Calculated properties

ScB2N3 [P63/mmc] by rev-vdW-DF2 → crystal density 3.618 g/cm³, nearest-neighbor distance averaged over all atoms 1.840 angstrom, lattice constant a 2.575 angstrom, c lattice constant 17.36 angstrom, mean distance between the scandium site and the 6 closest atoms 2.436 angstrom
orthorhombic In3GaPSb3 [Pmm2], uniaxial [001] strain of +2.4% by PBE → mean atomic volume 32 A^3/atom
tetragonal Pd5GaAs [P4/mmm], uniaxial [110] strain of -0.5% by PBEsol → ⟨ε⊥⟩ 0.157 %
hexagonal Co2NiAl [P-6m2] by EAM (force field) (remark: doubtful: it relaxed to a cell whose proportions differ from the given one's by over 8%) → mean atomic volume 12 A^3/atom
W2N [P-31m], +1% biaxial strain in the (0001) plane by PW91 → N(E) within ~0.2 eV of EF 0.479 states/eV per atom
D022 vanadium trialuminide, +2.4% equibiaxial strain in (001) by PBEsol → mean atomic volume 15 A^3/atom
orthorhombic Zr3N2O3 [Cmc2_1], +1% equibiaxial strain in (100) by PBEsol → elastic strain energy 2.266 meV per atom, mean in-plane stress σ∥ (positive = tensile) 2.721 GPa
In2SbBi [R3m] by PBEsol → mean atomic volume 36 A^3/atom
LuNi2 Laves phase [Fd-3m], +1.6% uniaxial strain along [001], other dimensions held by PW91 → calculated Eg 0.0 eV
monoclinic Mn2IrCu [C2/m], at the lattice parameters of Mn2IrPd by PBEsol (remark: doubtful: the average over energy may be far from the value at the Fermi level itself, and can even change the other way) → N(E) within ~0.4 eV of EF 0.999 states/eV per atom
monoclinic Ru3Ir2Co [C2/m] by PET-OMat-S (machine-learned potential) (remark: without LO-TO splitting) → maximum zone-center phonon frequency (no LO-TO splitting) 224 cm⁻¹
trigonal CdPbS2 [P3m1], at the lattice parameters of CdHgS2 by r²SCAN+rVV10 → calculated lowest direct bandgap 1.833 eV
CdGeO2 [Pnma] by HSE06@PBE → calculated lowest direct bandgap 2.934 eV
monoclinic ZrTi3Si2Ge2 [Pm] by r2SCAN → lattice constant a 5.144 angstrom, cell length b 3.679 angstrom, c lattice constant 7.278 angstrom, crystal density 5.616 g/cm³, nearest-neighbor distance averaged over all atoms 2.549 angstrom, angle β between the conventional lattice vectors a and c 110.5 degrees
tetragonal TaZrN2 [P4/mmm] by TPSS (remark: doubtful) → average Fermi velocity 9.203 10⁵ m/s
SiO2 [P6222], +3% uniaxial strain along [0001], other dimensions held by PBE+D3(BJ) (remark: doubtful) → directionally averaged hole effective mass (harmonic mean) 2.498 m_e
In2ScAlO6 [P-6m2] by AM05 → mean atomic volume 12 A^3/atom
orthorhombic LaLuAl2O6 [Pmma], 67% unlike-species pairs, Pmma ordering by TPSS (remark: doubtful: it includes the strain energy of another functional's geometry) → energy relative to the ordered Imm2 structure 10.48 meV per atom
TiW2Al [Fm-3m] by MACE-MPA-0 (machine-learned potential) (remark: doubtful: the cell is unstable against strain in DFT) → single-crystal elastic constant C11 128.4 GPa, single-crystal elastic constant C12 182.3 GPa, single-crystal elastic constant C44 71.35 GPa
Mn3Ga [Fm-3m], on the lattice of Mn3Si by r2SCAN → N(E) within ~0.2 eV of EF 0.713 states/eV per atom, average Fermi velocity 1.908 10⁵ m/s, degree of spin polarisation around EF 56.12 %, largest local magnetic moment (spin contribution) 2.752 μB; vs experiment: unstrained Mn3Ga (D0_22, I4/mmm): ordered moment = 3.29 μB (for Mn, 2b site, total magnitude, tilted 21 deg from c-axis, neutron diffraction)
Si2GeO6 [C222] by SevenNet-l3i5 (machine-learned potential) → mean atomic volume 15 A^3/atom
monoclinic LuScTi2O7 [C2/c] by SCAN (remark: doubtful: it includes the strain energy of another functional's geometry) → energy relative to the ordered C2 structure 4.213 meV per atom
Pt3PdGeSi3 [Pm] by PBEsol → mean atomic volume 15 A^3/atom
gallium mononitride by vdW-DF2 → calculated Eg 1.2 eV; vs experiment: band gap = 3.39 eV (wurtzite, 298 K)
orthorhombic Sn2SiGeO8 [Pmmm], +2% equibiaxial strain in (001) by PBEsol → mean atomic volume 11 A^3/atom
cubic tritin tetranitride [I-43d] by PW91 (remark: doubtful: the gap is so narrow that the bands may be inverted) → directionally averaged hole effective mass (harmonic mean) 1.892 m_e
monoclinic Ge3Sb2Se3Te3 [C2/m], +0.8% equibiaxial strain in (001) by MACE-MPA-0 (machine-learned potential) → mean atomic volume 28 A^3/atom
orthorhombic BeZn2S2Te [Imm2] by PBE → lowest zone-center optical phonon frequency (negative if imaginary) 71.09 cm⁻¹, mean high-frequency relative permittivity 6.681, long-wavelength refractive index n∞ averaged over polarisation directions 2.585
orthorhombic PbGe7 [Pmm2] by AM05 → N(E) within ~0.2 eV of EF 0.078 states/eV per atom
monoclinic Pt2Al9 [P2_1/c], +0.75% equibiaxial strain in (001) by PBE → N(E) within ~0.4 eV of EF 0.277 states/eV per atom
cubic perovskite BaMoO3 [Pm-3m], at 6 GPa by r2SCAN → lowest zone-center optical phonon frequency (negative if imaginary) 154.3 cm⁻¹
tetragonal Ca2TiSnO6 [P4/mmm] by mBJ → directionally averaged hole effective mass (harmonic mean) 1.367 m_e